Task: estimate the r2SCAN+rVV10 result for NiNbTeSe in Pmna, orthorhombic.
Answer: single-layer thickness (outermost atoms, center to center) 4.15 Å, interlayer distance in the bulk crystal 6.90 Å and shortest interlayer contact 3.72 Å

Task: estimate the r2SCAN+rVV10 result for Na2Mg(SO3)2·2H2O in P-1, triclinic.
Answer: single-layer thickness (outermost atoms, center to center) 5.22 Å, interlayer distance in the bulk crystal 6.57 Å and shortest interlayer contact 1.68 Å

Task: estimate the r2SCAN+rVV10 result for V2PTe2 in R-3m, rhombohedral.
Answer: single-layer thickness (outermost atoms, center to center) 6.00 Å, single-layer strain on separation from the parent crystal -0.3 %, interlayer distance in the bulk crystal 9.50 Å and shortest interlayer contact 4.09 Å

Task: estimate the r2SCAN+rVV10 result for Ca4NS in P2/m, monoclinic.
Answer: single-layer thickness (outermost atoms, center to center) 2.98 Å, interlayer distance in the bulk crystal 6.39 Å and shortest interlayer contact 4.08 Å

Task: estimate the r2SCAN+rVV10 result for InAuS2 in Ibam, orthorhombic.
Answer: single-layer thickness (outermost atoms, center to center) 2.79 Å, interlayer distance in the bulk crystal 4.42 Å and shortest interlayer contact 3.38 Å

Task: estimate the r2SCAN+rVV10 result for KHICl in Pm, monoclinic.
Answer: single-layer thickness (outermost atoms, center to center) 3.09 Å, interlayer distance in the bulk crystal 6.41 Å and shortest interlayer contact 2.28 Å

Q: What does r2SCAN+rVV10 give for CdN4H12B6O10 in Fdd2, orthorhombic?
A: The single-layer thickness (outermost atoms, center to center) is 7.61 Å, the interlayer distance in the bulk crystal is 5.86 Å and the shortest interlayer contact is 1.83 Å.

Task: estimate the r2SCAN+rVV10 result for PdGeTe4 in P2/m, monoclinic.
Answer: single-layer thickness (outermost atoms, center to center) 3.22 Å, interlayer distance in the bulk crystal 5.33 Å and shortest interlayer contact 3.24 Å

Q: What does r2SCAN+rVV10 give for MnV2Te6 in C2/m?
A: The single-layer thickness (outermost atoms, center to center) is 3.58 Å, the interlayer distance in the bulk crystal is 6.27 Å and the shortest interlayer contact is 3.76 Å.

Task: estimate the r2SCAN+rVV10 result for NiNb2Se6 in C2/m, monoclinic.
Answer: single-layer thickness (outermost atoms, center to center) 3.78 Å, interlayer distance in the bulk crystal 6.24 Å and shortest interlayer contact 3.52 Å

Task: estimate the r2SCAN+rVV10 result for NbTa2S6 in C2/m, monoclinic.
Answer: single-layer thickness (outermost atoms, center to center) 3.14 Å, interlayer distance in the bulk crystal 6.08 Å and shortest interlayer contact 3.49 Å

Q: What does r2SCAN+rVV10 give for ZnMg3Br8 in R-3m, rhombohedral?
A: The single-layer thickness (outermost atoms, center to center) is 3.01 Å, the single-layer strain on separation from the parent crystal is 0.0 %, the interlayer distance in the bulk crystal is 6.27 Å and the shortest interlayer contact is 3.92 Å.

Q: What does r2SCAN+rVV10 give for ZnN2O6 in R3, rhombohedral?
A: The single-layer thickness (outermost atoms, center to center) is 2.59 Å, the single-layer strain on separation from the parent crystal is 0.2 %, the interlayer distance in the bulk crystal is 5.20 Å and the shortest interlayer contact is 2.95 Å.

Task: estimate the r2SCAN+rVV10 result for AuSr2 in C2/m, monoclinic.
Answer: single-layer thickness (outermost atoms, center to center) 3.67 Å, interlayer distance in the bulk crystal 7.05 Å and shortest interlayer contact 4.28 Å

Q: What does r2SCAN+rVV10 give for PtCoTe4 in C2/m, monoclinic?
A: The single-layer thickness (outermost atoms, center to center) is 2.94 Å, the single-layer strain on separation from the parent crystal is -4.2 %, the interlayer distance in the bulk crystal is 5.35 Å and the shortest interlayer contact is 3.46 Å.

Q: What does r2SCAN+rVV10 give for ZrTiSe4 in P2/m?
A: The single-layer thickness (outermost atoms, center to center) is 3.13 Å, the single-layer strain on separation from the parent crystal is 0.0 %, the interlayer distance in the bulk crystal is 6.11 Å and the shortest interlayer contact is 3.65 Å.

Task: estimate the r2SCAN+rVV10 result for TaOF3 in Cmcm, orthorhombic.
Answer: single-layer thickness (outermost atoms, center to center) 3.65 Å, interlayer distance in the bulk crystal 4.10 Å and shortest interlayer contact 2.82 Å

Task: estimate the r2SCAN+rVV10 result for AlSe in P63mc.
Answer: single-layer thickness (outermost atoms, center to center) 4.87 Å, single-layer strain on separation from the parent crystal 0.0 %, interlayer distance in the bulk crystal 8.23 Å and shortest interlayer contact 3.99 Å

Q: What does r2SCAN+rVV10 give for VP2Se6 in R3, rhombohedral?
A: The single-layer thickness (outermost atoms, center to center) is 3.31 Å, the single-layer strain on separation from the parent crystal is 0.0 %, the interlayer distance in the bulk crystal is 6.54 Å and the shortest interlayer contact is 3.79 Å.

Task: estimate the r2SCAN+U+rVV10 result for V3Cl8 in C2/m, monoclinic.
Answer: single-layer thickness (outermost atoms, center to center) 2.83 Å, interlayer distance in the bulk crystal 5.70 Å and shortest interlayer contact 3.56 Å

Task: estimate the r2SCAN+rVV10 result for LuOCl in R-3m, rhombohedral.
Answer: single-layer thickness (outermost atoms, center to center) 6.23 Å, single-layer strain on separation from the parent crystal 0.0 %, interlayer distance in the bulk crystal 9.24 Å and shortest interlayer contact 3.69 Å

Task: estimate the r2SCAN+rVV10 result for CuP10 in P-1, triclinic.
Answer: single-layer thickness (outermost atoms, center to center) 7.68 Å, interlayer distance in the bulk crystal 9.58 Å and shortest interlayer contact 3.16 Å

Task: estimate the r2SCAN+rVV10 result for C in R-3m, rhombohedral.
Answer: single-layer thickness (outermost atoms, center to center) 6.25 Å, single-layer strain on separation from the parent crystal 0.0 %, interlayer distance in the bulk crystal 8.17 Å and shortest interlayer contact 3.38 Å

Q: What does r2SCAN+rVV10 give for Hf2CBi2 in R-3m, rhombohedral?
A: The single-layer thickness (outermost atoms, center to center) is 7.36 Å, the single-layer strain on separation from the parent crystal is 0.0 %, the interlayer distance in the bulk crystal is 11.16 Å and the shortest interlayer contact is 4.26 Å.